Calculated properties

1. Ge3≡Ge• dangling bond near the GeO2/Ge(001) interface, 1.5 Å into the Ge from interface 2, total charge 0, reaction: Ge• + H2O → Ge-OH + H: r2SCAN (remark: one path at one site in one model; more than one step, with one saddle converged; not checked against measurements) energy of the transition state relative to the neutral dangling bond alone and H2O in the gas 1.44 eV
2. trivalent silicon defect bonded to three oxygen atoms near the SiO2/Si(001) interface in model 4, 3.3 Å into the amorphous SiO2 from interface 1, total charge 0, reaction: Si• + H2O → Si-OH + H: HSE06 (remark: one path at one site in one model; the bonds that change differ from those named; a higher saddle may be missing; only one step of a longer route, starting from an intermediate; not checked against measurements) energy of the transition state relative to the neutral dangling bond alone and H2O in the gas 0.32 eV